Calculated properties

We ran PET-OMat-S (machine-learned potential) on WCo₂ in No. 12 (pressure: 12 GPa) and found that its volume is 12 Å³/atom.
We ran DFT-LDA on MnCu3Te4 in P-43m and found that its ΔH_f is 0.0 eV/atom.